Compound, Symmetry, System, Method, Remark, Substitution energy E_sub [eV]
NbWMo2S8, P1, "substitutional phosphorus on the sulfur site (P_S) (site 6 of 8), 1 in every 16 substituted", PBE+D3(BJ), -, 1.94
Ga4TeSe2S, P3m1, "I substituting for Te, 1 in 4", PET-OMat-S+D3(BJ) (machine-learned potential), -, -0.15
GeSiC2, R3m, "Ga substituting for Si, 1 in 7", PET-OMAD-S (machine-learned potential), -, 0.79
ordered In0.5Ga0.5P0.5Sb0.5, P3m1, "substitutional silicon on the phosphorus site (Si_P) (next to 1 Ga and 3 In), 1 in every 8 substituted", PET-OMat-S+D3(BJ) (machine-learned potential), -, 1.14
MoAl5, P6322, "Si substituting for Al (site 2 of 3), 1 in 30", SCAN, doubtful: it includes the strain energy of another functional's geometry, 0.67
Cs4ZnCl6, Im-3m, "substitutional sulfur on the chlorine site (S_Cl), 1 in every 18 substituted", DFT (PBEsol), -, 3.16
Ga5BP6, P3m1, "C substituting for P (site 3 of 6), 1 in 18", MS2, doubtful: it includes the strain energy of another functional's geometry, 2.48
ordered Ni2Ge0.5Si0.5, Pmn21, "substitutional aluminum on the silicon site (Al_Si), 1 in every 4 substituted", rev-vdW-DF2, doubtful: it includes the strain energy of another functional's geometry, -0.10
In3AlO6, R3, "Ge substituting for In (site 1 of 3), 1 in 12", r2SCAN meta-GGA, doubtful: it includes the strain energy of another functional's geometry, 2.07
Au5Sn, R32, "Pb substituting for Sn, 1 in 4", PET-OMAD-S (machine-learned potential), -, 0.61
Au5Sb, R32, "substitutional silicon on the antimony site (Si_Sb), 1 in every 4 substituted", SCAN, doubtful: it includes the strain energy of another functional's geometry, -0.34
Ti2CoAuGe2, Pmn21, "substitutional silver on the gold site (Ag_Au), 1 in every 4 substituted", DFT (PBE), doubtful: it includes the strain energy of another functional's geometry, 0.46
BiSb3Se6, Cm, "substitutional magnesium on the antimony site (Mg_Sb) (site 1 of 3), 1 in every 9 substituted", rev-vdW-DF2, -, -1.59
corundum-type In2S3, -, "substitutional germanium on the indium site (Ge_In), 1 in every 12 substituted", DFT-LDA, -, 1.31
In2AlP2As, P3m1, "substitutional selenium on the phosphorus site (Se_P) (next to 3 Al and 1 In), 1 in every 8 substituted", PET-OMat-S (machine-learned potential), -, -0.15
RuNiSi4, P4/mmm, "substitutional iridium on the ruthenium site (Ir_Ru), 1 in every 4 substituted", revPBE, doubtful: it includes the strain energy of another functional's geometry, -0.64
C15 HfZn2, -, "substitutional zirconium on the hafnium site (Zr_Hf), 1 in every 8 substituted", r2SCAN meta-GGA, doubtful: it includes the strain energy of another functional's geometry, -0.22
Zn2VAsO7, Cm, "substitutional bromine on the oxygen site (Br_O) (site 3 of 5), 1 in every 21 substituted", DFT (PBE), doubtful: it includes the strain energy of another functional's geometry, 2.85
MoSeTe, Pm, "substitutional bromine on the selenium site (Br_Se) (site 1 of 4), 1 in every 8 substituted", DFT-LDA, doubtful: it includes the strain energy of another functional's geometry, -0.48
CsBe2BO3F2, R32, "substitutional silicon on the boron site (Si_B), 1 in every 4 substituted", DFT (PBE), -, 2.11
Cu3AsSe4, I-42m, "substitutional manganese on the copper site (Mn_Cu) (site 1 of 2), 1 in every 12 substituted", LAK, doubtful: it includes the strain energy of another functional's geometry, -0.50
InGa2N3, Cm, "substitutional aluminum on the indium site (Al_In) (site 1 of 2), 1 in every 4 substituted", PW91, doubtful: it includes the strain energy of another functional's geometry, -3.05
Li2CdZnP2, R3m, "Pd substituting for Zn, under +2% of biaxial strain in the (0001) plane ({111} on the underlying cubic axes), 1 in 4", PET-OMAD-S (machine-learned potential), -, 0.57
zinc blende ZnS, F-43m, "substitutional selenium on the sulfur site (Se_S), 1 in every 16 substituted", r²SCAN+SOC, -, 0.37